Calculated properties

La<sub>2</sub>RhPt<sub>9</sub> (space group Cmmm, No. 65) by r2SCAN -> average interband ε₂ between 800 and 2500 nm 48
Ca<sub>2</sub>Ni<sub>3</sub>GaAs<sub>4</sub> (space group P-4m2, No. 115) by r2SCAN -> average interband ε₂ between 800 and 2500 nm 28
Ta<sub>3</sub>S<sub>4</sub> (space group P6<sub>3</sub>/m, No. 176) by r2SCAN -> average interband ε₂ between 800 and 2500 nm 8.2
Ti2NbFe5B2 (space group P4/mbm) by r2SCAN -> average interband ε₂ between 800 and 2500 nm 22
NbWB<sub>2</sub> (space group Pmc2<sub>1</sub>, No. 26) by r2SCAN -> average interband ε₂ between 800 and 2500 nm 43
BaCa<sub>2</sub>Ga<sub>4</sub> (space group Immm, No. 71) by r2SCAN -> average interband ε₂ between 800 and 2500 nm 19
YAgAl<sub>2</sub> (space group Cmcm, No. 63) by r2SCAN -> average interband ε₂ between 800 and 2500 nm 28
BaRhSi<sub>3</sub> (space group I4mm, No. 107) by r2SCAN -> average interband ε₂ between 800 and 2500 nm 50